First-principles data

HSE06 hybrid DFT predicts that the complex formed by a Ga monovacancy and an As-on-Ga antisite ($\mathrm{V_{Ga}}$–$\mathrm{As_{Ga}}$) in zinc-blende gallium arsenide [F$\bar{4}$3m, No. 216] (charge 0, spin 1/2, about C1 symmetry, nucleus: As with 4 As at 2.48 Å, part of the defect, 4.67 Å from the atom with the most spin) (remark: probably depends on the cell's size) has an arsenic-75 quadrupolar coupling constant C$_Q$ of -52.5 MHz, an EFG asymmetry (V$_{xx}$ − V$_{yy}$)/V$_{zz}$ of 0.18 and an atomic spin population (Voronoi partitioning) of -0.001 electrons.